Calculations on Cu2ZrGeO6 (C2/c, No. 15) with r²SCAN yield a net spin moment of 0.00 Bohr magnetons per atom.
Calculations on NiSi2Sb (R-3m) with r2SCAN+rVV10 yield a net spin moment of 0.00 Bohr magnetons per atom.